DFT results

## RhIr3La2Si4 (P-4m2), neutral Ir on the Rh site (Ir_Rh), 40-atom cell, from the pure elements
DFT (r2SCAN) results
formation energy: 0.04 eV

## Mo5WTa6 (C2/m), substitutional vanadium on the Mo site (site 3 of 3), 1 in 10
DFT (PBEsol) results
a-axis lattice constant: 7.817 angstrom
b-axis length: 13.54 angstrom
c-axis lattice parameter: 4.517 angstrom
avg. dopant–NN distance (8 neighbors): 2.764 angstrom
relative change in mean atomic volume: -0.410 %

## RhLiNa2H6 (Fm-3m), substitutional Mg on the Li site (Mg_Li), 1 in 4
hybrid DFT (HSE06) results
remark: doubtful: it includes the strain energy of another functional's geometry
ΔE_sub: 1.48 eV

## Mn2Fe4PdNi5 (P2/m), Cr substituting for Mn, 1 in 4
DFT (PBEsol) results
remark: doubtful
a-axis lattice constant: 5.013 angstrom
b-axis length: 3.580 angstrom
c-axis lattice parameter: 7.935 angstrom
avg. dopant–NN distance (12 neighbors): 2.510 angstrom
relative change in mean atomic volume: 0.341 %

## AlTi4C3 (P63/mmc), substitutional Ni on the Al site (Ni_Al), 25% Ni
DFT (LDA) results
DOS within ~0.4 eV of EF: 0.328 states/eV per atom

## Zn4Cd2S3Se3 (Pmm2), neutral vacancy on the Se sublattice (V_Se) (site 2 of 3), 24-atom cell, from the pure elements
r2SCAN+SOC results
remark: doubtful: it includes the strain energy of another functional's geometry
formation energy: 3.76 eV

## (001) CuNiTe surface (P4/nmm), 11.5 Å film
SCAN+rVV10 results
remark: doubtful: it includes the strain energy of another functional's geometry
surface formation energy: 0.68 J/m2

## (110) Ni2Zr3Sc2 surface (C2/m), 9.3 Å film
r2SCAN+rVV10 results
work function: 3.74 eV